DFT results

When Zn_Ti⁰ (site 1 of 3) in Ti₅Ru₆Zn intermetallic (space group No. 71) (24-atom cell, from the pure elements) is calculated with PET-OMat-S (machine-learned potential), the formation enthalpy is 1.8 eV.